Calculated properties

We ran PBEsol on barium lanthanum manganese sulfide (BaLaMn2S5) (P4/mmm, #123) (under biaxial strain of -1.5% in the (001) plane) (remark: doubtful) and found that its energy relative to the unstrained cell is 5.285 meV/atom.
When the Pt-Cu compound PtCu3 (Pm-3m, #221) (under biaxial strain of -1% in the (110) plane) is calculated with PET-MAD-S 1.6 (machine-learned potential), the energy relative to the unstrained cell is 2.453 meV/atom and the mean in-plane stress, positive in tension is -3.179 GPa.